GGA-PBEsol predicts that CdSrSc4O8 (space group P-31m, no. 162) (remark: without LO-TO splitting) has an ω_max(Γ) of 857 1/cm. PET-OMat-S (machine-learned potential) predicts that CdSnS2 (space group Pmmm, no. 47) (remark: without LO-TO splitting) has an ω_max(Γ) of 232 1/cm.